DFT results

compound & system & functional & remark & initial-state component of the Ru 3d5/2 binding energy shift with respect to Ru coordinated by 4 O atoms in gaseous RuO$_4$ [eV] \\
\hline
Si0.5Ge0.5(100), with OH on each dimer's Si and H on its Ge, on alternate sides of the row & Ru atom (in O3Ru; bonded to 3 O, and to Ge of the surface) of reacted RuO4 (split into O2Ru (on Ge and Si), O (on Si) and O (on Ge and Si)), coverage 0.82 per nm² & r2SCAN ΔSCF on r2SCAN+rVV10 geometries & not checked against measurements; one random arrangement of the alloy; other products may be lower; less sure for a transition metal in a compound & -6.48 \\